r2SCAN meta-GGA gives Ni2Nb3 (I4/mmm, no. 139) an average volume per atom of 15.1 Å³/atom.

r2SCAN meta-GGA predicts that CrFeGaC (P-3m1) has a shear modulus μ of 96.8 GPa, a Young's modulus of elasticity of 242 GPa, a lateral contraction ratio ν of 0.25, a density of 6.93 g/cm^3, a B of 160 GPa and a universal elastic anisotropy index of 0.02.

r²SCAN+U predicts that Mo8Sr5Ba3O24 (P222, no. 16) has a Bader partial charge averaged over Ba sites of 1.57 e, a Bader partial charge averaged over Sr sites of 1.64 e, a Bader partial charge averaged over Mo sites of 2.33 e and a Bader partial charge averaged over O sites of -1.32 e.

r²SCAN+rVV10 gives Ga2HgSe2S2 (C2, no. 5) a calculated minimum direct band gap with spin-orbit coupling of 1.60 eV.